## (10-10) In6Ag3Sr2 surface (P-62m), 14.6 Å thin film
AM05 results
remark: doubtful: it includes the strain energy of another functional's geometry
surface energy: 0.72 J m-2

## (001) ZnSrCl4 surface (I4_1/a), 7.1 Å thin film
SG4 results
remark: doubtful: it includes the strain energy of another functional's geometry
surface energy: 0.16 J m-2

## (10-10) rubidium nickel tribromide surface (P6_3/mmc), 12.5 Å thin film
SevenNet-l3i5 (machine-learned potential) results
remark: not the ground state
surface energy: 0.06 J m-2

## (110) NiO2F surface (C222_1), 4.0 Å thin film
HSE06 results
remark: doubtful: it includes the strain energy of another functional's geometry
surface energy: -0.60 J m-2

## (100) Cu2Nb surface (I4/mmm), 5.4 Å thin film
HSE06 results
remark: doubtful: it includes the strain energy of another functional's geometry
surface energy: 2.15 J m-2

## (110) GaAgPd2 surface (P4/mmm), 6.2 Å thin film
r2SCAN results
surface energy: 1.16 J m-2

## (001) NaSO2 surface (P2/c), 11.5 Å thin film
MACE-MPA-0 (machine-learned potential) results
surface energy: 0.29 J m-2

## Ni5Ge (Cmme), (110) surface, 4.0 Å film
HSEsol results
remark: doubtful: it includes the strain energy of another functional's geometry
surface energy: 1.68 J m-2

## (110) NbTa8 surface (I4/mmm), 20.9 Å thin film
r2SCAN results
surface energy: 2.59 J m-2

## (11-20) HgMgI2 surface (R-3m), 12.3 Å thin film
LDA results
remark: doubtful: it includes the strain energy of another functional's geometry
surface energy: 0.12 J m-2

## (10-11) ruthenium metal surface, 10.2 Å thin film
r2SCAN+D3(BJ)-ATM results
surface energy: 3.44 J m-2

## (010) In2AuPt2La3Mg surface (Amm2), 13.2 Å thin film
PBEsol results
surface energy: 1.12 J m-2

## Sr2Zn3O5 (Immm), (010) surface, 6.3 Å film
HSE06 results
surface energy: 0.74 J m-2

## (11-20) potassium tribromide surface (R-3m), 10.6 Å thin film
PET-MAD-S 1.6+D3(BJ) (machine-learned potential) results
surface energy: 0.13 J m-2

## Mg4LaIr2 (P42/mnm), (100) surface, 8.4 Å film
PET-OMat-S (machine-learned potential) results
surface energy: 1.18 J m-2

## (010) Sc5SeS5 surface (P-1), 16.4 Å thin film
HSE12s results
remark: doubtful: it includes the strain energy of another functional's geometry
surface energy: 1.51 J m-2